Simulation summary

Crystal	System	Theory	Remark	Smallest-magnitude principal value of the ¹⁷O hyperfine tensor [MHz]	¹⁷O principal hyperfine coupling constant (middle by magnitude) [MHz]	Largest-magnitude principal value of the ¹⁷O hyperfine tensor [MHz]	A_iso^core(¹⁷O) [MHz]
m-HfO₂	Sn_Hf-In_Hf associate, charge 0, spin 1/2, about C1 symmetry, nucleus: O with 3 Hf at 2.04 to 2.19 Å, 2.68 Å from the atom with the most spin	DFT-HSE06	a lower, rearranged state exists	-1.11	-1.58	-33.3	8.91